Computed values

PW91 gives a 2D form of Bi2GeTe4 (+1% uniaxial strain along the shortest lattice vector) an electron affinity of 4.25 eV.

DFT-PBEsol predicts that a 2D form of S3Se3TiZr2 has an electron affinity of 5.37 eV.